Computed values

Formula; Space group; Case; Theory; Minimum optical phonon frequency ω_min at the Γ point (imaginary modes negative) [cm⁻¹]; Average electronic part of the relative permittivity; Mean long-wavelength refractive index
Cd₃MgS₃Se; No. 156; biaxial ε∥ = +2.4%, (0001) plane; r2SCAN; 34.43; 5.162; 2.272